Computed values

With ωB97X-D3(BJ), we obtain for gaseous As(NMe2) (name: (dimethylamido)arsenic) (remark: a ground state's spin is unsure) an interatomic distance d(As-N) of 1.818 Å.